First-principles data

compound & symmetry & case & theory & remark & defect formation energy [eV] \\
\hline
Be12Ta intermetallic & C2/m, No. 12 & neutral V_Be (12-fold site), 26-atom supercell, Be-rich conditions & DFT-PBEsol & - & 1.65 \\
Mg2TiGeO6 & R3 & neutral Ge-on-Ti antisite, 40-atom cell, from the pure elements & DFT-PBEsol & - & 3.84 \\
Ge3Si & P-4m2, No. 115 & neutral V_Si, 32-atom supercell, Ge-rich conditions & MACE-MPA-0 (machine-learned potential) & - & 1.91 \\
HfTi2N3 & Immm & neutral N vacancy (site 1 of 2), 30-atom cell, from the pure elements & PET-MAD-S 1.6 (machine-learned potential) & - & 2.88 \\
Hg2SeTe & R3m, No. 160 & neutral V_Se, 28-atom cell, μi = μi(pure element) & PET-MAD-S 1.6+D3(BJ) (machine-learned potential) & - & 1.36 \\
ZrPtSe3Te & P3m1, No. 156 & neutral Zr_i, 24-atom cell, μi = μi(pure element) & r²SCAN+D3(BJ) & - & -1.51 \\
gallium phosphide GaP & R-3m, No. 166 & neutral F_i, 28-atom supercell, P-rich conditions & DFT (LDA) & doubtful: it includes the strain energy of another functional's geometry & -2.23 \\
Ga4AlPAs4 & Cm, No. 8 & neutral V_Ga (site 1 of 4), 30-atom cell, μi = μi(pure element) & PET-OMat-S (machine-learned potential) & - & 3.22 \\
InGaSSe & R3m, No. 160 & neutral H_i, 28-atom cell, μi = μi(pure element) & PBE+D3(BJ) & - & 1.32 \\
NbWAl6 intermetallic & P4/mmm, No. 123 & neutral V_Al (next to 8 Al and 4 W), 32-atom cell, μi = μi(pure element) & DFT-PBEsol & - & 0.45 \\
B4 MgO & - & neutral O_i, 48-atom supercell, O-rich conditions & optB88-vdW & doubtful: it includes the strain energy of another functional's geometry & 1.26 \\
TaSi4C5 & P3m1, No. 156 & neutral V_C (site 1 of 5), 40-atom cell, μi = μi(pure element) & DFT-PBEsol & doubtful: it includes the strain energy of another functional's geometry & 0.75 \\
NbW2GeSi5 & Cm & neutral Ge-on-W antisite (next to 2 Ge and 8 Si), 27-atom cell, from the pure elements & rev-vdW-DF2 & - & 4.07 \\
orthorhombic MgSiN2 & Pna21 & neutral N vacancy (site 1 of 2), 32-atom cell, from the pure elements & PBE+D3 & doubtful: it includes the strain energy of another functional's geometry & 5.76 \\
In4N2PAs & I-42m, No. 121 & neutral P_As, 32-atom cell, μi = μi(pure element) & DFT-PBEsol & - & -0.23 \\
indium gallium arsenide In4Ga3As7 & Cm, No. 8 & neutral V_In (site 2 of 4), 42-atom cell, μi = μi(pure element) & DFT (LDA) & doubtful: it includes the strain energy of another functional's geometry & 3.18 \\